First-principles data

Within rMS-RPBEl, substitutional Fe on the Ga site (Fe_Ga) (site 8 of 8) in ordered GaAs₀.₇₅Sb₀.₂₅ [P1, triclinic] (1/16 substitution) (remark: doubtful: the moment doesn't fit the electron count, so bands are partly filled on this k-mesh) is found to have a net spin magnetisation per cell of 3.323 Bohr magnetons and a highest spin magnetic moment among all atomic sites of 3.160 Bohr magnetons.
Within DFT-LDA, substitutional Sn on the Fe site (Sn_Fe) in FeAsO₄ (iron(III) arsenate) [C2, monoclinic] (1/4 substitution) (remark: doubtful: the moment doesn't fit the electron count, so bands are partly filled on this k-mesh) is found to have a net spin magnetisation per cell of 4.68 Bohr magnetons and a highest spin magnetic moment among all atomic sites of 3.925 Bohr magnetons.
Within WC, substitutional Pb on the Ca site (Pb_Ca) in AuCaNSr [P2₁/m, monoclinic] (1/8 substitution) (remark: doubtful: the moment doesn't fit the electron count, so bands are partly filled on this k-mesh) is found to have a net spin magnetisation per cell of 0.886 Bohr magnetons and a highest spin magnetic moment among all atomic sites of 0.246 Bohr magnetons.
Within AM05, substitutional Al on the Si site (Al_Si) in Mg₂N₄SiSn [I4̄, tetragonal] (-1.5% biaxial strain in the (001) plane, 1/4 doping) is found to have a net spin magnetisation per cell of 0.999 Bohr magnetons and a highest spin magnetic moment among all atomic sites of 0.096 Bohr magnetons.